DFT results

DFT (r2SCAN) gives Li2Si3GeAs6 (P1) a mean Si–neighbor distance (4 nearest neighbors) of 2.373 Å.